Calculated properties

Q: What does HSE06 give for Y2Li2SiS6 (space group Cc)?
A: The calculated density is 2.814 g/cm3, the average distance from each atom to its closest neighbor is 2.315 angstrom, the unit-cell edge length a is 13.12 angstrom, the b lattice parameter is 6.760 angstrom, the lattice parameter c is 12.14 angstrom and the cell angle beta (conventional cell) is 115.4 degrees.